{"compound": "Mg4Pd2GaAl", "space_group": "P-6m2", "method": "r²SCAN", "density of electronic states g(E) within roughly 0.2 eV on either side of the Fermi level [states/eV per atom]": 0.302}